Simulation summary

r2SCAN meta-GGA predicts that interstitial Ti in a-SiOₓ with stoichiometry parameter x = 1.5 (charge state q = +2, lowest-energy site per supercell, averaged over supercells) (remark: this method missed its lab check; the glass is a bond-switching model) has a nearest-neighbor distance of Ti of 2.16 Å.